Computed values

r²SCAN+U run on CsW2O6 (I41/amd, tetragonal) finished: enthalpy of formation = -2.26 eV per atom
DFT (r2SCAN) run on Ca4PdAl3 (Pmm2, orthorhombic) finished: bare intraband plasma frequency ħω_p = 3.53 eV, lowest principal unscreened plasma frequency = 1.88 eV, energy of the lowest-lying plasmon = 11.25 eV, negative of the ratio of the real to the imaginary part of the permittivity at 633 nm = 0.63, opaque-surface solar absorptance α_sol = 36 %, light transmittance τ_v of a 10 nm layer = 38 %
DFT (r2SCAN) run on Cu3TaNbO8 (P1) finished: spacing between the uppermost valence band and the next one of like spin = 0.08 eV
r²SCAN+U run on MoP2O7 (C2) finished: enthalpy of formation = -2.33 eV per atom
DFT (r2SCAN) run on Ca6AuGa5 (Cmmm, orthorhombic) finished: enthalpy of formation = -0.53 eV per atom
DFT (r2SCAN) run on Y2Au4InAl3 (P-4m2, tetragonal) finished: 4d-projected local density of states at the Fermi level per eV per yttrium atom = 0.92, 5d-projected local density of states at the Fermi level per eV per gold atom = 0.10, 5s-projected local density of states at the Fermi level per eV per indium atom = 0.030, 5p-projected local density of states at the Fermi level per eV per indium atom = 0.32, 3p-projected local density of states at the Fermi level per eV per aluminum atom = 0.43
r²SCAN+rVV10 run on AlPo (P63/mmc, hexagonal) finished: enthalpy of formation = -0.22 eV per atom
DFT (r2SCAN) run on VMn2Pd9 (P4/mmm, tetragonal) finished: absolute value of the nuclear quadrupole coupling constant of manganese = 2.17 MHz, highest zero-field quadrupole resonance frequency of the Mn nuclei = 0.651 MHz
DFT (r2SCAN) run on La3Ir8Sn (R3m) finished: interband contribution to ε_2 at 0.5 eV = 80, interband contribution to ε_2 at 0.75 eV = 61, interband contribution to ε_2 at 1 eV = 60, interband contribution to ε_2 at 1.25 eV = 52, interband contribution to ε_2 at 1.5 eV = 53, interband contribution to ε_2 at 2 eV = 29
DFT (r2SCAN) run on In4GaSn4 (P2/m) finished: lightness (L*) = 94, a* value = -1, colour coordinate b* = -1, C* value in CIELAB color space = 1
DFT (r2SCAN) run on AgSbO3 (silver metaantimonate) (C2/m, monoclinic) finished: enthalpy of formation = -1.14 eV per atom
r²SCAN+U run on Mg30CoFeO32 (P4/mmm, tetragonal) finished: cobalt site moment = -2.57 Bohr magnetons, iron site moment = 3.45 Bohr magnetons